Q: What does r2SCAN+U give for Na4Fe3OsO12 (P-1)?
A: The E_form is -1.44 eV atom⁻¹.

Task: estimate the r2SCAN result for tetragonal Ba3 Ir1 O5 (P4bm, no. 100).
Answer: density 6.90 g/cc, E_compound − E_competing phases -3 meV atom⁻¹ and atomization energy per atom 5.34 eV atom⁻¹

Task: estimate the r2SCAN+U+rVV10 result for triclinic Mg3 O5 Te1 (P-1, no. 2) (NM calculation).
Answer: atomic volume 11.6 Å^3/atom

Task: estimate the r2SCAN+U result for trigonal Cr2 Ga1 Na1 O4 (P-3m1, no. 164).
Answer: largest atomic magnetic moment 2.41 μ_B, μ0M 0.00 T, magnitude of the spin polarization at the Fermi level 0.00 % and ferromagnetic stabilization energy relative to the lowest competing magnetic order -26 meV per magnetic atom

Task: estimate the r2SCAN result for the tetragonal Ge(102) surface (P43212, no. 96) (remark: may be polar).
Answer: specific surface energy 0.90 J/m²
Experiment gives Ge (Fd-3m) a surface energy of 1.06 J/m² ({111} implied).

Q: What does r2SCAN+rVV10 give for the rhombohedral Ca1 Mg1 Te2(10-17) surface (R-3m, no. 166)?
A: The specific surface energy is 0.53 J/m².

Task: estimate the HSE06 result for triclinic Cu3 O14 P4 Pd1 (P1, no. 1).
Answer: calculated smallest direct band-gap energy Eg,dir 2.99 eV

Task: estimate the HSE06 result for orthorhombic Ba1 O6 Sr1 Zr2 (Cmmm, no. 65).
Answer: magnetization M 0.00 Bohr magnetons per atom